First-principles data

## amorphous GaZnO_x (Ga/Zn = 1/2), O atom (neighbours Ga at 1.83 Å (which has 4 O), Zn at 1.91 Å (4 O), Zn at 1.95 Å (4 O); 3.77 Å from the defect) at an O vacancy holding one H (charge -1; as H on metal; the missing O was bonded to 4 Zn; nearest metals Zn at 1.8 Å, Zn at 1.8 Å, Zn at 2.0 Å, Zn at 2.2 Å and Ga at 3.1 Å)
r2SCAN ΔSCF results
remark: not checked against measurements; a learned potential made the glass; it may ionize in a larger cell; metals trap two of the electrons, and in HSE06 such forms are almost never as stable as charge +1; without the cell's charged background, about 0.2 eV higher per unit of positive charge
core-level O 1s binding-energy shift (relative to its element's mean in the defect-free film): -0.66 eV